Simulation summary

Compound; Symmetry; System; Functional; Remark; Lowest zone-centre optic mode frequency (negative when imaginary) [cm⁻¹]
AuSbTe2; Cmmm, orthorhombic; -; DFT-r2SCAN; -; 54.06
LiTaTe2; P63/mmc; -; DFT-PBEsol; -; 31.62
Si5Ge6C; Pm, monoclinic; -; PET-OMAD-S (machine-learned potential); -; 67.02
CaZnSe2; I-42d, tetragonal; -; MACE-MPA-0 (machine-learned potential); doubtful: it relaxed to a cell whose proportions differ from the given one's by over 8%; 69.16
AgAuNiBi; P3m1, trigonal; -; DFT-PBEsol; -; 39.31
Mg2TiAl; P4/mmm; -; SG4; -; 222.9
AsNi2GaO6; R3, rhombohedral; -; MACE-MPA-0 (machine-learned potential); -; 160.7
MnRu3Al2; P4/mmm, tetragonal; -; SevenNet-l3i5 (machine-learned potential); not the ground state; 67.44
BeNa2F4; I-42m, tetragonal; -; SevenNet-0 (machine-learned potential); -; 63.62
CdAl4Sb4Se; R3m, rhombohedral; -; SevenNet-0 (machine-learned potential); -; 28.68
V4Pd5Pt3; C2, monoclinic; -; PET-OMat-S (machine-learned potential); -; 86.55
IrGa4Al; I4/mcm, tetragonal; -; DFT-HSE06; -; 70.72
XeF2 (xenon difluoride); I4/mmm, tetragonal; -; rVV10; -; 125.0
CaLaFe4Pb4; P4/mmm, tetragonal; -; DFT-PBEsol; -; -62.11
Ga2Al5Sb7; R3m; -; SevenNet-l3i5 (machine-learned potential); -; 22.39
MgHg3S3Te; P3m1, trigonal; -; PET-OMat-S (machine-learned potential); -; 13.24
AuCuZn2; Pmmn, orthorhombic; (001)-plane biaxial strain: -0.8%; DFT-r2SCAN; -; 60.83
CaLa5S8; I-4, tetragonal; -; DFT-PBEsol; -; 80.83
MnTaMoIr; F-43m; -; PET-OMat-S (machine-learned potential); -; 152.3
CdZn7S5Se3; P3m1, trigonal; -; Stillinger-Weber (force field); -; 32.12
Y2FeO4; I4/mmm, tetragonal; -; SevenNet-l3i5 (machine-learned potential); -; -146.8
Y4SeTe2; R-3m; -; MACE-MPA-0 (machine-learned potential); -; 59.29
Cu8Al; I4/mmm, tetragonal; -; GFN1-xTB (tight binding); -; 29.92
Ga3Al5N7As; R3m, rhombohedral; -; MACE-MPA-0 (machine-learned potential); -; 49.85
Pb4P5N3; R3; -; PET-OMat-S (machine-learned potential); -; 24.49
BaSrSbI; R3m, rhombohedral; -; rev-vdW-DF2; -; 54.17
Sc4TiAsTe2; P2/m, monoclinic; -; DFT-HSE06; not the ground state; -109.6
Cs2KVBr6; Fm-3m, cubic; -; MACE-MPA-0 (machine-learned potential); -; 17.92
HfPdNiAl; F-43m, cubic; -; SevenNet-0 (machine-learned potential); -; 56.53
HfCo4Ge3; I4/mmm; -; PET-OMat-S (machine-learned potential); -; 96.53
Cu3AsTe4; I-42m; -; PET-MAD-S 1.6 (machine-learned potential); -; 57.97
SrMnSi; P4/nmm, tetragonal; -; DFT-PBEsol; -; 88.27